We ran HSE06@PBE on the (010) surface of Ga3AlPAs3 in Cm (6.0 Å film) and found that its theoretical electronic band gap is 0.94 eV.
When a two-dimensional crystal of NbW3S8 in Cm, monoclinic (1 layer thick) is calculated with rev-vdW-DF2, the theoretical electronic band gap is 0.00 eV.
We ran HSE06@PBE on Y3TlZnAs2P2 in Cmm2 and found that its theoretical electronic band gap is 1.36 eV.
When bulk ZnS (β, F-43m) is measured, the band gap is 3.6 eV (0 K). We ran hybrid DFT (HSE06) on zinc-blende ZnS(110) surface in F-43m, cubic (3.8-Å-thick slab) and found that its theoretical electronic band gap is 3.99 eV.
When Li4NH(110) surface in I41/a, tetragonal (5.1-Å-thick slab) is calculated with HSE06@PBE, the theoretical electronic band gap is 2.64 eV.
We ran DFT (PBE) on Li2PbO3 in C2/c, monoclinic and found that its theoretical electronic band gap is 1.07 eV.
We ran HSE06@PBE on CdGeSe2 in R3m, rhombohedral and found that its theoretical electronic band gap is 0.74 eV.
As measured, ZrN (NaCl type, Fm-3m) has a band gap of 0 eV (a metal, no gap). We ran DFT (r2SCAN) on ZrN in I4/mmm and found that its theoretical electronic band gap is 0.00 eV.
When Li2Zn2PAs(11-20) surface in R3m, rhombohedral (6.2-Å-thick slab) is calculated with hybrid DFT (HSE06), the theoretical electronic band gap is 1.36 eV.
Experimentally, TiAl3 (phase not stated) has a band gap of 0 eV (metallic, no gap). When cubic TiAl3 is calculated with DFT (PBEsol), the theoretical electronic band gap is 0.00 eV.
In the lab, Ga0.5In0.5P (alloy, F-43m) shows a band gap of 1.9 eV (298 K, direct, random alloy (disordered Ga/In)). When InGaP2 in Cm is calculated with hybrid DFT (HSE06), the theoretical electronic band gap is 1.20 eV.
When MnCoNi2B2(110) surface in Fmm2, orthorhombic (3.6-Å-thick slab) is calculated with DFT (PBEsol), the theoretical electronic band gap is 0.00 eV.